{"formula": "NH3* dissociation to NH2* + H* on F/Mo(110) with 10.7 F atoms/nm²", "case": "1.12 nm² cell", "xc": "r2SCAN+rVV10//rev-vdW-DF2", "remark": "the same calculation in rev-vdW-DF2 missed its lab check on clean surfaces' barriers; the layer has a lower arrangement that the search missed; the barrier may be too high, as the path starts above the reactants' lowest state", "reaction barrier measured from the adsorbed reactant [eV]": 1.02, "Ea,rev (from separately adsorbed products) [eV]": 1.56, "ETS(covered) − ETS(clean), both relative to the gas phase [eV]": 0.12}
{"formula": "BHF(ads) → BF(ads) + H(ads) on the Ir(111) surface", "xc": "r2SCAN+rVV10//rev-vdW-DF2", "remark": "the same calculation in rev-vdW-DF2 missed its lab check; the saddle is mainly another motion than the bond's breaking", "reaction barrier measured from the adsorbed reactant [eV]": 0.06}
{"formula": "TiI3* → TiI2* + I* on the Si-terminated C54-TiSi2(111) surface", "xc": "rev-vdW-DF2", "remark": "this method missed its lab check", "reaction barrier measured from the adsorbed reactant [eV]": 0.30}
{"formula": "decomposition of chemisorbed or physisorbed Al(C2H5)Cl2 to surface-bound Al(C2H5)Cl and Cl on Al/Ir-terminated IrAl(110)", "xc": "RPBE//rev-vdW-DF2", "reaction barrier measured from the adsorbed reactant [eV]": 0.35, "Ea,app (from the gas-phase reactant) [eV]": -0.56}
{"formula": "dissociation of Ni(CH3N(CH2)CH2CH2N(CH3)CH3)Cl2* into NiCl2* and CH3N(CH2)CH2CH2N(CH3)CH3* on Al/Ni-terminated NiAl(110)", "xc": "optB88-vdW//rev-vdW-DF2", "remark": "the same calculation in rev-vdW-DF2 missed its lab check; the barrier may be far too high, as the path may not begin at the reactant's lowest pose", "reaction barrier measured from the adsorbed reactant [eV]": 0.65}
{"formula": "the reaction Co(PF2)* → Co* + PF2* on Al/Co-terminated CoAl(110)", "xc": "RPBE//rev-vdW-DF2", "reaction barrier measured from the adsorbed reactant [eV]": 0.07}
{"formula": "surface decomposition of AlCl3* to AlCl2* + Cl* on the Al termination of Al3Ta(110)", "xc": "RPBE//rev-vdW-DF2", "reaction barrier measured from the adsorbed reactant [eV]": 0.44, "Ea,app (from the gas-phase reactant) [eV]": -1.01}
{"formula": "scission of surface-bound Ni(PF3)3 into surface-bound Ni(PF3)2 and PF3 on the Ni/Si termination of NiSi(111)", "xc": "RPBE//rev-vdW-DF2", "remark": "an earlier saddle may be higher", "reaction barrier measured from the adsorbed reactant [eV]": 0.71}
{"formula": "surface decomposition of CH4* to CH3* + H* on the Si termination of CoSi2(111)", "xc": "optB88-vdW//rev-vdW-DF2", "remark": "the same calculation in rev-vdW-DF2 missed its lab check; the barrier may be too low, as DFT didn't follow the whole path", "reaction barrier measured from the adsorbed reactant [eV]": 1.40, "Ea,app (from the gas-phase reactant) [eV]": 1.24}
{"formula": "SiClI2* → SiClI* + I* on the Si-terminated tetragonal MoSi2(112) surface", "xc": "rev-vdW-DF2", "remark": "this method missed its lab check", "reaction barrier measured from the adsorbed reactant [eV]": 0.03}
{"formula": "the reaction CH3CH2NHCH3* → CH3CHNHCH3* + H* on Ru(10-15)", "xc": "RPBE//rev-vdW-DF2", "reaction barrier measured from the adsorbed reactant [eV]": 0.55, "Ea,app (from the gas-phase reactant) [eV]": -0.10}
{"formula": "elementary step AlH(CH3)F* → Al(CH3)F* + H* on the Al-terminated (110) surface of γ-TiAl", "xc": "rev-vdW-DF2", "remark": "this method missed its lab check", "reaction barrier measured from the adsorbed reactant [eV]": 0.01, "Ea,app (from the gas-phase reactant) [eV]": -1.85}